Calculated properties

## K2RbSbBr6 in R3, neutral Sb vacancy, 40-atom cell, chemical potentials of the pure elements
hybrid DFT (HSE06) results
remark: doubtful: it includes the strain energy of another functional's geometry
formation energy: 5.3 eV